Task: estimate the r²SCAN result for an O atom (bonded to 2 In and 1 Ga; 3.73 Å from the defect) at interstitial H (charge -1; as a hydroxyl; nearest metals Zn at 2.6 Å, In at 2.8 Å, In at 2.9 Å, In at 3.1 Å and In at 3.1 Å) in amorphous In-Ga-Zn-O (In:Ga:Zn = 5:1:3) (remark: not checked against measurements; a learned potential made the glass; metals trap two of the electrons, and in HSE06 such forms are almost never as stable as charge +1; includes a lasting rearrangement of the glass; without the cell's charged background, about 0.2 eV higher per unit of positive charge; with the core hole its sign may differ).
Answer: O 1s binding energy shift in the initial-state approximation, relative to the O mean in the pristine film -0.55 eV and defect-induced initial-state shift in the O 1s binding energy of the same atom -0.22 eV

Task: estimate the r²SCAN result for an O atom (bonded to 2 In, 1 Ga and 1 Zn; 3.83 Å from the defect) at interstitial H (charge -1; as H on metal; nearest metals Zn at 1.6 Å, Zn at 1.7 Å, Zn at 2.9 Å, Zn at 3.1 Å and In at 3.3 Å) in amorphous InGaZnO4 of low density (5.53 g/cm³) (remark: not checked against measurements; a learned potential made the glass; usually not the lowest form at this charge; without the cell's charged background, about 0.2 eV higher per unit of positive charge; with the core hole its sign may differ).
Answer: O 1s binding energy shift in the initial-state approximation, relative to the O mean in the pristine film -0.04 eV and defect-induced initial-state shift in the O 1s binding energy of the same atom -0.19 eV

Q: What does r²SCAN give for an O atom (bonded to 1 In, 1 Ga and 1 Zn; 3.19 Å from the defect) at an O vacancy holding one H (charge -1; as H on metal; the missing O was bonded to 3 In; nearest metals In at 1.7 Å, In at 2.1 Å, In at 2.3 Å, Ga at 3.0 Å and Zn at 3.1 Å) in amorphous In-Ga-Zn-O (In:Ga:Zn = 4:2:3) (remark: not checked against measurements; a learned potential made the glass; it may ionize in a larger cell; metals trap two of the electrons, and in HSE06 such forms are almost never as stable as charge +1; without the cell's charged background, about 0.2 eV higher per unit of positive charge; with the core hole its sign may differ)?
A: The O 1s binding energy shift in the initial-state approximation, relative to the O mean in the pristine film is -0.13 eV and the defect-induced initial-state shift in the O 1s binding energy of the same atom is -0.06 eV.

Q: What does r²SCAN give for an O atom (bonded to 2 Ga and 1 Zn; 3.09 Å from the defect) at an O vacancy holding one H (charge -1; as H on metal; the missing O was bonded to 1 Ga and 3 Zn; nearest metals Ga at 1.6 Å, Zn at 1.6 Å, Ga at 2.0 Å, Ga at 3.2 Å and Ga at 3.3 Å) in amorphous In-Ga-Zn-O (In:Ga:Zn = 1:3:2) (remark: not checked against measurements; a learned potential made the glass; it may ionize in a larger cell; metals trap two of the electrons, and in HSE06 such forms are almost never as stable as charge +1; without the cell's charged background, about 0.2 eV higher per unit of positive charge; with the core hole its sign may differ)?
A: The O 1s binding energy shift in the initial-state approximation, relative to the O mean in the pristine film is -0.39 eV and the defect-induced initial-state shift in the O 1s binding energy of the same atom is -0.27 eV.

Task: estimate the r²SCAN result for an O atom (bonded to 1 In, 1 Ga and 1 Zn; 3.83 Å from the defect) at interstitial H (charge +1; as a hydroxyl; nearest metals Ga at 2.4 Å, Zn at 2.6 Å, In at 2.6 Å, Ga at 3.1 Å and Ga at 3.5 Å) in amorphous In-Ga-Zn-O (In:Ga:Zn = 1:1:4) (remark: not checked against measurements; a learned potential made the glass; without the cell's charged background, about 0.2 eV higher per unit of positive charge; with the core hole its sign may differ).
Answer: O 1s binding energy shift in the initial-state approximation, relative to the O mean in the pristine film -0.09 eV and defect-induced initial-state shift in the O 1s binding energy of the same atom 0.08 eV

Q: What does r²SCAN give for an O atom (bonded to 2 In and 1 Ga; 2.53 Å from the defect) at an O vacancy holding one H (charge -1; as H on metal; the missing O was bonded to 1 In and 2 Ga; nearest metals Ga at 1.8 Å, In at 2.1 Å, Ga at 2.7 Å, In at 3.2 Å and Zn at 3.3 Å) in amorphous In-Ga-Zn-O (In:Ga:Zn = 2:1:1) (remark: not checked against measurements; a learned potential made the glass; it may ionize in a larger cell; metals trap two of the electrons, and in HSE06 such forms are almost never as stable as charge +1; includes a lasting rearrangement of the glass; without the cell's charged background, about 0.2 eV higher per unit of positive charge; with the core hole its sign may differ)?
A: The O 1s binding energy shift in the initial-state approximation, relative to the O mean in the pristine film is 0.08 eV and the defect-induced initial-state shift in the O 1s binding energy of the same atom is 0.17 eV.

Q: What does r²SCAN give for an O atom (bonded to 4 Zn; 3.14 Å from the defect) at an O vacancy holding two H (charge +2; as one H on metal and a hydroxyl; the missing O was bonded to 2 In and 1 Ga; nearest metals Ga at 1.7 Å, In at 2.1 Å, Zn at 3.2 Å, In at 3.3 Å and Zn at 3.4 Å) in amorphous In-Ga-Zn-O (In:Ga:Zn = 5:1:6) (remark: not checked against measurements; a learned potential made the glass; without the cell's charged background, about 0.2 eV higher per unit of positive charge; with the core hole its sign may differ)?
A: The O 1s binding energy shift in the initial-state approximation, relative to the O mean in the pristine film is 0.05 eV and the defect-induced initial-state shift in the O 1s binding energy of the same atom is -0.04 eV.